Computed values

α-cristobalite SiO2(101) with 4.9 Q³ silanols/nm², Hf atom (in C4H14HfN3; bonded to 3 N, and to 2 O of the surface) of the adsorbed product of the step O-Hf(C5H5)(NMe2)2* + NH3 → O-Hf(NH2)(NMe2)2* + CpH (earlier: HfCp(NMe2)3 binds at O-H and loses NMe2 as HNMe2), at a coverage of 0.61/nm² by HSE06 ΔSCF on r²SCAN+rVV10 geometries (remark: its lab check passed, but had no case like this; its calibration, in a metal, may not carry over; the product may have lower forms; less sure for a transition metal in a compound) -> core-level Hf 4f7/2 binding energy (from the vacuum level of the adsorbate-free surface, calibrated to one measured line) 21.08 eV
bare (0001) surface of α-Al2O3, Hf atom (bonded to 4 Cl, and to 3 O of the surface) of intact adsorbed HfCl4, at a coverage of 0.73/nm² by r²SCAN ΔSCF on r²SCAN+rVV10 geometries (remark: its lab check passed, but had no case like this; its calibration, in a metal, may not carry over; at best metastable, as a reacted form is lower; less sure for a transition metal in a compound) -> core-level Hf 4f7/2 binding energy (from the vacuum level of the adsorbate-free surface, calibrated to one measured line) 22.85 eV
hydroxylated m-HfO2(-111) slab with 2.3 singly coordinated and 2.3 bridge-bonded OH groups per nm² of surface, surface Hf atom (bonded to 6 O, and to Cl of the adsorbate; 1.6 Å below the adsorbate-free surface's top heavy atom; one of 2 alike) beside the adsorbed product of the step O-H* + Si(nPr)Cl3 → O-Si(nPr)Cl2* + HCl, at a coverage of 0.76/nm² by HSE06 ΔSCF on r²SCAN+rVV10 geometries (remark: its lab check passed, but had no case like this; its calibration, in a metal, may not carry over; the product may have lower forms; less sure for a transition metal in a compound) -> core-level Hf 4f7/2 binding energy (from the vacuum level of the adsorbate-free surface, calibrated to one measured line) 21.55 eV
anatase TiO2(001) hydroxylated to 4.7 terminal OH groups/nm², Hf atom (in Cl3Hf; bonded to 3 Cl, and to 2 O of the surface) of the adsorbed product of the step O-H* + HfCl4 → O-HfCl3* + HCl, at a coverage of 0.78/nm² by r²SCAN ΔSCF on r²SCAN+rVV10 geometries (remark: its lab check passed, but had no case like this; the real surface's full reconstruction is left out; its calibration, in a metal, may not carry over; the product may have lower forms; less sure for a transition metal in a compound) -> core-level Hf 4f7/2 binding energy (from the vacuum level of the adsorbate-free surface, calibrated to one measured line) 22.34 eV
Ru(0001) with one hcp-bound O atom per four top-layer Ru atoms (2×2 periodicity), Hf atom (in C11H13Hf; bonded to 11 C, and to O of the surface) of reacted HfCp2Me2 (split into C11H13Hf (on O) and CH3 (on Ru)), at a coverage of 0.99/nm² by r²SCAN ΔSCF on r²SCAN+rVV10 geometries (remark: its lab check passed, but had no case like this; its calibration, in a metal, may not carry over; other products may be lower; less sure for a transition metal in a compound) -> core-level Hf 4f7/2 binding energy (from the Fermi level, calibrated to one measured line) 15.69 eV